crystal & space group & functional & remark & ΔE$_{mix}$ vs. Cm PbSn$_{2}$ZnS$_{4}$ and Cm PbSn$_{2}$ZnSe$_{4}$ [meV per atom] \\
\hline
triclinic PbSn$_{2}$ZnSe$_{3}$S & P1 & LDA & doubtful: it includes the strain energy of another functional's geometry & 11.40 \\